First-principles data

At the DFT-LDA level, a neutral Au vacancy (8-fold site) in SrAu5 in P6/mmm (54-site supercell, μ_Au at the Au-rich limit) (remark: doubtful: it includes the strain energy of another functional's geometry) shows a defect formation energy of 1.56 eV.